Computed values

1. In₃NP₂ (I4̄m2), point defect Fe_In (next to 2 N and 2 P), sublattice concentration 1/15: LDA (remark: doubtful: the moment doesn't fit the electron count, so bands are partly filled on this k-mesh) total spin magnetic moment of the cell 4.899 μB, max. atomic spin moment ms 3.632 μB
2. CdHg₂Zn₂Te₅ (Cm): HISS theoretical largest Eg near the Fermi energy 1.288 eV, theoretical E_LUMO − E_HOMO 1.288 eV
3. aluminum nitride (R3m), point defect P_N (site 2 of 5), sublattice concentration 1/35: PBEsol theoretical largest Eg near the Fermi energy 3.074 eV, theoretical E_LUMO − E_HOMO 3.074 eV; vs experiment: undoped AlN (hexagonal): band gap = 6.2 eV (300 K, direct)
4. HfMoO₄ (Cmmm), (100) surface, d_slab = 10.0 Å: r2SCAN surface energy σ 1.28 J/m2
5. BaCo₂Si₂ (I4/mmm): HSE06 mean density of states in a window of roughly ±0.2 eV centred on EF 0.205 states/eV per atom
6. Pd₅AgAu₂ (Cmmm): PET-MAD-S 1.6 (machine-learned potential) VRH shear modulus G 39.77 GPa, E_VRH 109.3 GPa, highest Γ-point phonon frequency of the simulation cell 193.1 cm^-1, mixing enthalpy with respect to Cmmm Pd₅Ag₃ and Cmmm Pd₅Au₃ -10.45 meV per atom, isotropic Poisson ratio (VRH) 0.375, vL (polycrystal) 3.834 km s⁻¹
7. Ba2Au (I41/amd), Pt substituting for Au, 1 in 8: HISS mean density of states in a window of roughly ±0.4 eV centred on EF 0.703 states/eV per atom
8. lanthanum copper oxytelluride (P4/nmm), point defect As_Te, sublattice concentration 1/8: OFR2 theoretical largest Eg near the Fermi energy 1.218 eV, theoretical E_LUMO − E_HOMO 0.000 eV; vs experiment: undoped LaCuOTe (ZrCuSiAs type, P4/nmm): band gap = 2.3 eV (direct)